Task: estimate the PET-OMAD-S (machine-learned potential) result for hexagonal BaSb (P6̄m2).
Answer: volume per atom 41.4 Å³/atom